Simulation summary

Formula & Symmetry & Case & Theory & Result \\
\hline
Al$_2$Ga$_2$N$_7$Y$_3$ & R3m & - & HSE06 & D$_{calc}$ 5.911 g/cm3; average nearest-neighbor distance ⟨d$_{NN}$⟩ 2.209 angstrom; unit-cell parameter a 3.178 angstrom; c lattice constant 53.78 angstrom; mean bond length between the Y site and its 6 nearest neighbours 2.339 angstrom \\
C$_2$H$_7$NS & Cc & - & r2SCAN+rVV10+SOC & effective mass of electrons 1.21 m_e \\
Al$_4$Mn & I4/m & - & HSE12s & DOS within ~0.2 eV of E$_F$ 0.354 states/eV per atom; DOS spin polarization near E$_F$ -16.71 %; maximum atom-resolved spin moment 4.367 μ_B \\
AlMo$_2$Rh & P4/mmm & lattice fixed to that of Mo$_2$RhCo & PBEsol & calculated band gap E$_g$ 0.0 eV \\